ordered Be<sub>2</sub>Ge<sub>0.5</sub>Sn<sub>0.5</sub> [No. 166]
functional: SCAN
D(E) averaged from about 0.2 eV below to about 0.2 eV above E<sub>F</sub>: 0.143 states/eV per atom

VHfS<sub>4</sub> [No. 187]
functional: HSE06+D3(BJ)
remark: without LO-TO splitting
highest optical phonon frequency at Γ: 429 cm-1

Ca<sub>3</sub>BeN<sub>2</sub>O [No. 123]
functional: PBEsol
electron effective mass m*: 0.34 m_0

ordered Mg<sub>0.5</sub>Cd<sub>0.5</sub>SnSb<sub>2</sub> [No. 82]
functional: PET-OMat-S (machine-learned potential)
softest optical mode frequency at q = 0 (negative if unstable): 29.75 cm-1

Y<sub>2</sub>AsPSe<sub>8</sub> [No. 5]
functional: r2SCAN+D3(BJ)
mean atomic volume: 26.4 Å³ per atom

ordered Sn<sub>0.25</sub>Ge<sub>0.125</sub>Si<sub>0.625</sub> [No. 156]
functional: SCAN
mean atomic volume: 23.8 Å³ per atom

MoZn<sub>3</sub> [No. 123]
functional: r2SCAN
calculated bandgap energy: 0.00 eV

MgHgZn2Te4 [P3m1], -2% biaxial strain in the (0001) plane
functional: r2SCAN
E<sub>strain</sub>: 6.739 meV per atom
average in-plane stress (σ<sub>xx</sub> + σ<sub>yy</sub>)/2 (tensile > 0): -1.753 GPa